crystal & space group & system & method & remark & result \\
\hline
zincite (ZnO) & - & arsenic replacing zinc, charge +3, no free-carrier scattering, 1e20 defects/cm³ & r²SCAN + T-matrix and Boltzmann transport & this method missed its lab check on dopants that give free carriers; the defect's scattering is probably a little low; the longest shear waves are probably too slow & mean defect-induced phonon scattering rate at 0.5 THz 0.054 ns⁻¹; mean defect-induced phonon scattering rate at 1 THz 0.78 ns⁻¹ \\
zinc-blende InP & F-43m & Sb on P's site, neutral, 1e20 defects/cm³ & r²SCAN + T-matrix and Boltzmann transport & this method missed its lab check & mean defect-induced phonon scattering rate at 0.5 THz 0.042 ns⁻¹; mean defect-induced phonon scattering rate at 1 THz 1.5 ns⁻¹; mean defect-induced phonon scattering rate at 1.5 THz 64 ns⁻¹; mean defect-induced phonon scattering rate at 2 THz 39 ns⁻¹; mean defect-induced phonon scattering rate at 3 THz 25 ns⁻¹ \\
alpha-Ge & - & substitutional copper, charge -3, no free-carrier scattering, 1e20 defects/cm³ & HSE06 (partly with r²SCAN force constants) + T-matrix and Boltzmann transport & the same calculation in r2SCAN missed its lab check on dopants that give free carriers; from a small supercell, whose images affect the defect strongly & mean defect-induced phonon scattering rate at 0.5 THz 0.070 ns⁻¹; mean defect-induced phonon scattering rate at 1 THz 1.3 ns⁻¹; mean defect-induced phonon scattering rate at 1.5 THz 11 ns⁻¹; mean defect-induced phonon scattering rate at 2 THz 98 ns⁻¹; mean defect-induced phonon scattering rate at 3 THz 57 ns⁻¹; mean defect-induced phonon scattering rate at 4 THz 14 ns⁻¹ \\
cubic BN & - & germanium replacing boron, charge +1, no free-carrier scattering, 1e20 defects/cm³ & r²SCAN + T-matrix and Boltzmann transport & this method missed its lab check on dopants that give free carriers; the defect's scattering is probably a little low & mean defect-induced phonon scattering rate at 3 THz 0.77 ns⁻¹; mean defect-induced phonon scattering rate at 4 THz 3.3 ns⁻¹; mean defect-induced phonon scattering rate at 6 THz 54 ns⁻¹; mean defect-induced phonon scattering rate at 8 THz 600 ns⁻¹; mean defect-induced phonon scattering rate at 12 THz 92 ns⁻¹; mean defect-induced phonon scattering rate at 16 THz 87 ns⁻¹ \\
cubic BAs & - & nitrogen replacing arsenic, neutral, 1e20 defects/cm³ & PBEsol (partly with r²SCAN force constants) + T-matrix and Boltzmann transport & the same calculation in r2SCAN missed its lab check & mean defect-induced phonon scattering rate at 1.5 THz 0.16 ns⁻¹; mean defect-induced phonon scattering rate at 2 THz 0.47 ns⁻¹; mean defect-induced phonon scattering rate at 3 THz 2.2 ns⁻¹; mean defect-induced phonon scattering rate at 4 THz 11 ns⁻¹; mean defect-induced phonon scattering rate at 6 THz 60 ns⁻¹; mean defect-induced phonon scattering rate at 8 THz 66 ns⁻¹ \\
4H-SiC & - & gold replacing carbon, 4H polytype, hexagonal (h) C site, charge +3, no free-carrier scattering, 1e20 defects/cm³ & PBEsol (partly with r²SCAN force constants) + T-matrix and Boltzmann transport & the same calculation in r2SCAN missed its lab check on dopants that give free carriers; the defect's scattering is probably a little low; from a small supercell, whose images affect the defect strongly & mean defect-induced phonon scattering rate at 2 THz 570 ns⁻¹; mean defect-induced phonon scattering rate at 3 THz 33 ns⁻¹; mean defect-induced phonon scattering rate at 4 THz 21 ns⁻¹; mean defect-induced phonon scattering rate at 6 THz 41 ns⁻¹; mean defect-induced phonon scattering rate at 8 THz 120 ns⁻¹; mean defect-induced phonon scattering rate at 12 THz 130 ns⁻¹ \\
2H-AlN & - & lithium replacing aluminum, neutral, 2 unpaired electrons, 1e20 defects/cm³ & PBEsol (partly with r²SCAN force constants) + T-matrix and Boltzmann transport & the same calculation in r2SCAN missed its lab check; leaves out scattering by the defect's spin or reorientation; the change in the bonds probably reaches beyond the atoms calculated; rough, as its electronic state depends on the k-points; sensitive to a small gap between the defect's levels & mean defect-induced phonon scattering rate at 2 THz 1.9 ns⁻¹; mean defect-induced phonon scattering rate at 3 THz 9.2 ns⁻¹; mean defect-induced phonon scattering rate at 4 THz 28 ns⁻¹; mean defect-induced phonon scattering rate at 6 THz 190 ns⁻¹; mean defect-induced phonon scattering rate at 8 THz 140 ns⁻¹; mean defect-induced phonon scattering rate at 12 THz 160 ns⁻¹ \\
zinc-blende Ge$_{0.5}$Si$_{0.5}$ & - & nickel interstitial defect, ordered model, neutral, 1e20 defects/cm³ & HSE06 (partly with r²SCAN force constants) + T-matrix and Boltzmann transport & the same calculation in r2SCAN missed its lab check; the real, disordered material conducts heat much less well; rough, as an atom is too loosely held to be harmonic & mean defect-induced phonon scattering rate at 0.5 THz 0.0091 ns⁻¹; mean defect-induced phonon scattering rate at 1 THz 0.20 ns⁻¹; mean defect-induced phonon scattering rate at 1.5 THz 25 ns⁻¹; mean defect-induced phonon scattering rate at 2 THz 6.1 ns⁻¹; mean defect-induced phonon scattering rate at 3 THz 50 ns⁻¹; mean defect-induced phonon scattering rate at 4 THz 68 ns⁻¹ \\
beta-Ga$_{2}$O$_{3}$ & C2/m, no. 12 & tungsten replacing gallium, octahedral Ga site, charge +3, no free-carrier scattering, 1e20 defects/cm³ & r²SCAN + T-matrix and Boltzmann transport & this method missed its lab check on dopants that give free carriers; the defect's scattering is probably a little low; the change in the bonds probably reaches beyond the atoms calculated & mean defect-induced phonon scattering rate at 1.5 THz 230 ns⁻¹; mean defect-induced phonon scattering rate at 2 THz 210 ns⁻¹; mean defect-induced phonon scattering rate at 3 THz 180 ns⁻¹; mean defect-induced phonon scattering rate at 4 THz 130 ns⁻¹; mean defect-induced phonon scattering rate at 6 THz 130 ns⁻¹ \\
ZnInGaO$_{4}$ & R3m, no. 160 & vanadium replacing indium, ordered model, charge +2, no free-carrier scattering, 1e20 defects/cm³ & r²SCAN + T-matrix and Boltzmann transport & this method missed its lab check on dopants that give free carriers; the defect's scattering is probably a little low; the change in the bonds probably reaches beyond the atoms calculated; the real, disordered material conducts heat much less well & mean defect-induced phonon scattering rate at 0.5 THz 0.069 ns⁻¹; mean defect-induced phonon scattering rate at 1 THz 0.89 ns⁻¹; mean defect-induced phonon scattering rate at 1.5 THz 4.6 ns⁻¹; mean defect-induced phonon scattering rate at 2 THz 13 ns⁻¹; mean defect-induced phonon scattering rate at 3 THz 92 ns⁻¹; mean defect-induced phonon scattering rate at 4 THz 88 ns⁻¹ \\
Si-I & - & carbon interstitial defect, neutral, 1e20 defects/cm³ & PBEsol (partly with r²SCAN force constants) + T-matrix and Boltzmann transport & the same calculation in r2SCAN missed its lab check; rough, as its electronic state depends on the k-points; rough, as it relaxed to another structure than r2SCAN's; that move may be an artifact of one k-point; rough, as its distortion may be an artifact of one k-point & mean defect-induced phonon scattering rate at 1 THz 1.6 ns⁻¹; mean defect-induced phonon scattering rate at 1.5 THz 20 ns⁻¹; mean defect-induced phonon scattering rate at 2 THz 270 ns⁻¹; mean defect-induced phonon scattering rate at 3 THz 190 ns⁻¹; mean defect-induced phonon scattering rate at 4 THz 120 ns⁻¹; mean defect-induced phonon scattering rate at 6 THz 110 ns⁻¹ \\
3C-GaP & - & fluorine replacing phosphorus, neutral, F relaxed off the site, like an interstitial beside a vacancy, 1e20 defects/cm³ & HSE06 (partly with r²SCAN force constants) + T-matrix and Boltzmann transport & the same calculation in r2SCAN missed its lab check & mean defect-induced phonon scattering rate at 0.5 THz 0.038 ns⁻¹; mean defect-induced phonon scattering rate at 1 THz 0.74 ns⁻¹; mean defect-induced phonon scattering rate at 1.5 THz 5.9 ns⁻¹; mean defect-induced phonon scattering rate at 2 THz 61 ns⁻¹; mean defect-induced phonon scattering rate at 3 THz 69 ns⁻¹ \\